When a sheet of TaVNb2S8 is calculated with DFT-PBEsol (remark: doubtful: it includes the strain energy of another functional's geometry), the enthalpy of mixing from the two-dimensional end members TaNbS4 and VNbS4 of the same structure type is 0.620 meV atom⁻¹.